At the SCAN+rVV10 level, RbFeCl3 in Pm-3m, cubic (remark: doubtful: the average over energy may be far from the value at the Fermi level itself, and can even change the other way) shows a density of states within about 0.4 eV of the Fermi level of 0.828 states/eV per atom.

According to r²SCAN, Y8Te3 in C2/m, monoclinic has a density of states within about 0.4 eV of the Fermi level of 0.942 states/eV per atom.

At the r²SCAN+D3(BJ) level, ordered Zr0.75Ti0.25Se0.5Te1.5 in P2/m, monoclinic (remark: doubtful: the average over energy may be far from the value at the Fermi level itself, and can even change the other way) shows a density of states within about 0.4 eV of the Fermi level of 0.295 states/eV per atom.

At the r²SCAN level, CrNi2Al3 in P4/mmm, tetragonal (+2% biaxial strain parallel to (001)) (remark: not the ground state) shows a density of states within about 0.4 eV of the Fermi level of 0.443 states/eV per atom, a largest spin moment on one atom of 2.660 μB, an energy relative to the unstrained cell of 4.229 meV/atom and a mean in-plane stress, positive in tension of 2.626 GPa.

According to MS-PBEl, LaPdMnGe2 in I-4m2, tetragonal (↑↑↓) has a density of states within about 0.4 eV of the Fermi level of 0.412 states/eV per atom, a spin polarisation near the Fermi level of 1.52 % and a largest spin moment on one atom of 3.698 μB.

At the r²SCAN level, SrLaCu2Al12 in I4/mmm, tetragonal shows a density of states within about 0.4 eV of the Fermi level of 0.268 states/eV per atom.

At the rVV10 level, C24H12Cl4N4O2S8 in P-1, triclinic (at a pressure of 1 GPa) shows a density of states within about 0.4 eV of the Fermi level of 0.077 states/eV per atom.

At the N12 level, Ni5Te8 in C2/m, monoclinic shows a density of states within about 0.4 eV of the Fermi level of 0.588 states/eV per atom.

According to HSE06+D3(BJ), C12H16Cl2AuN4O2 in P-1, triclinic (-0.8% biaxial strain parallel to (001)) (remark: doubtful: the average over energy may be far from the value at the Fermi level itself, and can even change the other way) has a density of states within about 0.4 eV of the Fermi level of 0.066 states/eV per atom.

According to DFT-LDA, Ga3B3As4Bi2 in P3m1 has a density of states within about 0.4 eV of the Fermi level of 0.226 states/eV per atom.

At the GGA-PBEsol level, Cu6SbVTe8 in P-4m2, tetragonal shows a density of states within about 0.4 eV of the Fermi level of 0.402 states/eV per atom.

At the vdW-DF3-opt2 level, Ga8NAs4Sb3 in R3m, rhombohedral shows a density of states within about 0.4 eV of the Fermi level of 0.098 states/eV per atom.

At the GGA-PBEsol level, Sc6Bi2SbTe3 in C2/m, monoclinic shows a density of states within about 0.4 eV of the Fermi level of 0.553 states/eV per atom.

At the r²SCAN level, Y6Ag4AlGa in C2/m (+1.6% biaxial strain in the (010) plane) shows a density of states within about 0.4 eV of the Fermi level of 0.734 states/eV per atom, an energy relative to the unstrained cell of 4.259 meV/atom and a mean in-plane stress, positive in tension of 1.686 GPa.

According to OFR2, Ru2In3Pb in Pmna has a density of states within about 0.4 eV of the Fermi level of 0.591 states/eV per atom.

At the DFT-LDA level, FeCo3 in P4/mmm, tetragonal (remark: not the ground state; doubtful) shows a density of states within about 0.4 eV of the Fermi level of 1.675 states/eV per atom, a largest spin moment on one atom of 1.599 μB, a magnetocrystalline anisotropy (positive for an easy axis) of 0.019 meV/atom, a magnetocrystalline anisotropy per volume (positive for an easy axis) of 0.307 MJ/m³ and an orbital moment of the most magnetic element of 0.045 μB.